TaPdPt4 (C2/m)
functional: r²SCAN
interband ε2 at 0.5 eV: 70
interband ε2 at 0.75 eV: 50
interband ε2 at 1 eV: 39
interband ε2 at 1.25 eV: 34
interband ε2 at 1.5 eV: 31
interband ε2 at 2 eV: 32

LaScSn6 (P4/mmm)
functional: r²SCAN
interband ε2 at 3 eV: 13
interband ε2 at 5 eV: 6.4

ScRu2Si (Fm-3m, No. 225)
functional: r²SCAN
interband ε2 at 0.5 eV: 69
interband ε2 at 0.75 eV: 26
interband ε2 at 1 eV: 15
interband ε2 at 1.25 eV: 7.1
interband ε2 at 1.5 eV: 3.5
interband ε2 at 2 eV: 12

Mg6Zn5In (P2/m, No. 10)
functional: r²SCAN
interband ε2 at 3 eV: 7.3
interband ε2 at 5 eV: 1.2

Ti5Mn4Ag (P4/mmm, No. 123)
functional: r²SCAN
interband ε2 at 0.5 eV: 69
interband ε2 at 0.75 eV: 53
interband ε2 at 1 eV: 37
interband ε2 at 1.25 eV: 29
interband ε2 at 1.5 eV: 24
interband ε2 at 2 eV: 24

BaCaMg2Ag4 (R-3m, No. 166)
functional: r²SCAN
interband ε2 at 3 eV: 3.6
interband ε2 at 5 eV: 3.4

Hf2WZn (P4/mmm, No. 123)
functional: r²SCAN
interband ε2 at 3 eV: 18
interband ε2 at 5 eV: 12

Pd9In2Bi (P4/mmm)
functional: r²SCAN
interband ε2 at 0.5 eV: 41
interband ε2 at 0.75 eV: 36
interband ε2 at 1 eV: 36
interband ε2 at 1.25 eV: 48
interband ε2 at 1.5 eV: 44
interband ε2 at 2 eV: 29

Pt6AgAuB2 (P6/mmm)
functional: r²SCAN
interband ε2 at 0.5 eV: 33
interband ε2 at 0.75 eV: 33
interband ε2 at 1 eV: 37
interband ε2 at 1.25 eV: 46
interband ε2 at 1.5 eV: 26
interband ε2 at 2 eV: 14

Ti2CuB2 (Cmmm, No. 65)
functional: r²SCAN
interband ε2 at 3 eV: 14
interband ε2 at 5 eV: 9.3

ScTiTa2C4 (P2/m, No. 10)
functional: r²SCAN
interband ε2 at 0.5 eV: 11
interband ε2 at 0.75 eV: 8.8
interband ε2 at 1 eV: 7.6
interband ε2 at 1.25 eV: 7.4
interband ε2 at 1.5 eV: 7.8
interband ε2 at 2 eV: 12

ScAg6Zn5 (Cmmm, No. 65)
functional: r²SCAN
interband ε2 at 0.5 eV: 92
interband ε2 at 0.75 eV: 65
interband ε2 at 1 eV: 59
interband ε2 at 1.25 eV: 39
interband ε2 at 1.5 eV: 31
interband ε2 at 2 eV: 21

Ca2Rh5AgSi2 (P4/mbm, No. 127)
functional: r²SCAN
interband ε2 at 0.5 eV: 43
interband ε2 at 0.75 eV: 32
interband ε2 at 1 eV: 20
interband ε2 at 1.25 eV: 25
interband ε2 at 1.5 eV: 20
interband ε2 at 2 eV: 21

RhPdAuSn (F-43m, No. 216)
functional: r²SCAN
interband ε2 at 3 eV: 10
interband ε2 at 5 eV: 7.6

Sc3Ru2RhAl3 (P-62m, No. 189)
functional: r²SCAN
interband ε2 at 3 eV: 13
interband ε2 at 5 eV: 7.9

LaSi2 (P6/mmm)
functional: r²SCAN
interband ε2 at 3 eV: 8.0
interband ε2 at 5 eV: 9.4

Y2Al3Si (Pmm2)
functional: r²SCAN
interband ε2 at 0.5 eV: 28
interband ε2 at 0.75 eV: 24
interband ε2 at 1 eV: 15
interband ε2 at 1.25 eV: 20
interband ε2 at 1.5 eV: 25
interband ε2 at 2 eV: 25

CaPd5Ga2 (Immm, No. 71)
functional: r²SCAN
interband ε2 at 3 eV: 11
interband ε2 at 5 eV: 4.6

Y3Al3Sn2 (Cmcm)
functional: r²SCAN
interband ε2 at 3 eV: 18
interband ε2 at 5 eV: 8.6

La2Pd4GaAl (P-3m1, No. 164)
functional: r²SCAN
interband ε2 at 0.5 eV: 83
interband ε2 at 0.75 eV: 40
interband ε2 at 1 eV: 23
interband ε2 at 1.25 eV: 12
interband ε2 at 1.5 eV: 9.4
interband ε2 at 2 eV: 8.9

Zr5MnRu4 (P4/mmm, No. 123)
functional: r²SCAN
interband ε2 at 0.5 eV: 58
interband ε2 at 0.75 eV: 43
interband ε2 at 1 eV: 41
interband ε2 at 1.25 eV: 31
interband ε2 at 1.5 eV: 26
interband ε2 at 2 eV: 23

Mg3GaN (Pm-3m)
functional: r²SCAN
interband ε2 at 3 eV: 5.6
interband ε2 at 5 eV: 7.0

CrCo2InC (P4/mmm)
functional: r²SCAN
interband ε2 at 3 eV: 8.8
interband ε2 at 5 eV: 12

SrPdCu (Imma, No. 74)
functional: r²SCAN
interband ε2 at 0.5 eV: 26
interband ε2 at 0.75 eV: 37
interband ε2 at 1 eV: 53
interband ε2 at 1.25 eV: 39
interband ε2 at 1.5 eV: 19
interband ε2 at 2 eV: 16

Ca2Pt3CuGe4 (P-4m2)
functional: r²SCAN
interband ε2 at 3 eV: 5.4
interband ε2 at 5 eV: 6.3

YHfCu2 (P4/mmm)
functional: r²SCAN
interband ε2 at 3 eV: 8.6
interband ε2 at 5 eV: 8.8

Sc2AgGa (Fm-3m)
functional: r²SCAN
interband ε2 at 0.5 eV: 69
interband ε2 at 0.75 eV: 28
interband ε2 at 1 eV: 19
interband ε2 at 1.25 eV: 17
interband ε2 at 1.5 eV: 19
interband ε2 at 2 eV: 16

V2MoPt (P4/mmm, No. 123)
functional: r²SCAN
interband ε2 at 3 eV: 22
interband ε2 at 5 eV: 12

IrPd2Al2 (Cmmm, No. 65)
functional: r²SCAN
interband ε2 at 3 eV: 10
interband ε2 at 5 eV: 7.5

rutile PbO2
functional: r²SCAN
interband ε2 at 0.5 eV: 0.84
interband ε2 at 0.75 eV: 2.6
interband ε2 at 1 eV: 2.7
interband ε2 at 1.25 eV: 2.7
interband ε2 at 1.5 eV: 2.9
interband ε2 at 2 eV: 2.7

YPdCu4 (P-6m2, No. 187)
functional: r²SCAN
interband ε2 at 3 eV: 9.9
interband ε2 at 5 eV: 5.5

YPdPt (Cmcm, No. 63)
functional: r²SCAN
interband ε2 at 3 eV: 14
interband ε2 at 5 eV: 7.1